Simulation summary

Formula & Space group & Case & Method & Remark & Surface formation energy [J m-2] \\
\hline
hafnium manganese arsenide HfMn$_4$As$_2$ & P4$_2$/mnm & (100) surface, 10.4 Å thick film & mBEEF & doubtful: it includes the strain energy of another functional's geometry & 1.01 \\